{"formula": "aqueous cleavage of the Si-O bond of Si(CH3)2(OSi(CH3)3)-OSi(CH3)3 by OH⁻", "case": "3 added explicit waters, c(etchant) = 1 mol/L, along the associative path", "xc": "LC-ωPBE-D3(BJ)/SMD//B3LYP-D4", "remark": "this method missed its lab check; in ωB97M-V/SMD it lies below a neighboring minimum, so is no barrier from that side", "Gibbs energy of the first transition state relative to the separated reactants (Si-O forms, 25 °C) [kJ/mol]": 88.9}
{"formula": "OH⁻-induced splitting of SiF3-OSi(OH)F2 (SiO2 model cluster) at its Si–O bond under aqueous conditions", "case": "3 added explicit waters, c(etchant) = 1 mol/L, along the associative path", "xc": "LC-ωPBE-D3(BJ)/SMD//B3LYP-D4", "remark": "this method missed its lab check; no saddle was found, so a constrained structure stands in for it", "Gibbs energy of the first transition state relative to the separated reactants (Si-O forms, 25 °C) [kJ/mol]": -35.0}